Calculated properties

Task: estimate the DFT-HSE06 result for Tc incorporated on the Al sublattice in aluminium nitride (charge +1, spin 1/2, about Cs symmetry, nucleus: Al with 4 N at 1.87 to 1.92 Å, 2.97 Å from the atom with the most spin, mean of 2 alike) (remark: the isotropic part lacks core polarization).
Answer: a_iso(²⁷Al) 6.65 MHz and ²⁷Al dipolar hyperfine coupling b (A∥ = a_iso + 2b) 0.89 MHz

Task: estimate the r²SCAN on HSE06 geometries result for Sc incorporated on the Al sublattice in sapphire (aluminum(III) oxide) (charge +1, spin 1/2, about C1 symmetry, nucleus: Al with 6 O at 1.82 to 1.99 Å, 1.86 Å from the atom with the most spin) (remark: the isotropic part lacks core polarization).
Answer: a_iso(²⁷Al) -19.7 MHz and ²⁷Al dipolar hyperfine coupling b (A∥ = a_iso + 2b) 0.49 MHz